Calculated properties

## monoclinic Gd<sub>2</sub>Hf<sub>4</sub>O<sub>11</sub> (Cm)
r²SCAN results
energy of formation: -3.8 eV per atom

## CsTaW6SbO24(NO2) (P1)
r²SCAN+U results
energy of formation: -2.1 eV per atom

## delafossite CuCoO2 (R-3m), no spin
r²SCAN+U results
energy of formation: -1.1 eV per atom

## TaIrSi (F-43m)
HSE results
energy of formation: -0.9 eV per atom

## trigonal Ga<sub>4</sub>Si<sub>2</sub>As<sub>2</sub>TeSe<sub>3</sub> (P3m1)
vdW-DF3-opt2 results
energy of formation: -0.3 eV per atom

## monoclinic PrNdW<sub>2</sub>N<sub>6</sub> (P2<sub>1</sub>/m)
r²SCANh results
energy of formation: -1.1 eV per atom

## tetragonal PrB<sub>4</sub> (P4/mbm)
r²SCAN results
energy of formation: -0.6 eV per atom

## CaMo2O4 (Pnma)
r²SCAN+U results
energy of formation: -2.4 eV per atom

## monoclinic TlCuO (C2/c)
r²SCAN+U results
energy of formation: -0.6 eV per atom

## orthorhombic Zn<sub>2</sub>Ga<sub>2</sub>O<sub>5</sub> (Cmcm)
HSE results
energy of formation: -1.7 eV per atom

## rhombohedral TeS<sub>2</sub> (R-3m)
HSE06+D3 results
energy of formation: 0.1 eV per atom

## W8CuAl5 (P4/mmm)
r²SCAN results
energy of formation: 0.0 eV per atom

## rhombohedral V<sub>3</sub>Si<sub>2</sub>N<sub>6</sub> (R3m)
r²SCAN results
energy of formation: -1.2 eV per atom

## LaThAs2 (R-3m)
r²SCAN+rVV10 results
energy of formation: -1.8 eV per atom

## rhombohedral AgBS<sub>2</sub> (R3c)
r²SCAN+rVV10 results
energy of formation: -0.3 eV per atom

## NaCa3Gd4Ti3Ta4NbO28 (P1)
r²SCAN results
energy of formation: -3.4 eV per atom